Computed values

compound	symmetry	system	functional	shortest O-Ir interatomic distance [angstrom]	displacement of O from the ideal lattice site [angstrom]
Ir (iridium)	Fm3̄m, no. 225	Cl-O pair (both atoms off-center substitutionals on Ir sites), 108-site cell, pair separation 2.23 Å (lattice sites 2.72 Å apart), no host neighbours in common, CN(Cl–Ir) = 4, CN(O–Ir) = 2	r2SCAN meta-GGA	1.94	1.21